Computed values

formula  symmetry  system  theory  remark  result
orthorhombic Ca₂CuO₃  No. 71  F_O center (next to 2 Cu), substitution level 1/15  HSE06 hybrid DFT  doubtful: the average over energy may be far from the value at the Fermi level itself, and can even change the other way  density of states within about 0.4 eV of the Fermi level 0.062 states/eV per atom
tetragonal Ba₄Sr₂AlGaO₂  No. 139  -  HISS  -  density of states within about 0.4 eV of the Fermi level 0.490 states/eV per atom; shear modulus (Hill average) 23.70 GPa; Young's modulus (Hill average) 58.64 GPa; highest zone-centre vibration of the computed cell 368.6 cm⁻¹; Poisson's ratio (Hill average) 0.237; longitudinal speed of sound in a polycrystal 3.863 km/s
trigonal Zr₄V₂C₃N₃  No. 156  neutral v_C center (site 2 of 3), periodic cell with 36 atoms  TM  doubtful  density of states within about 0.4 eV of the Fermi level 0.439 states/eV per atom; spin polarisation near the Fermi level 25.83 %; net spin moment of the cell 5.405 μB; largest spin moment on one atom 1.500 μB
orthorhombic MgCu₂O₃  No. 59  -  DFT (PBEsol)  -  density of states within about 0.4 eV of the Fermi level 0.351 states/eV per atom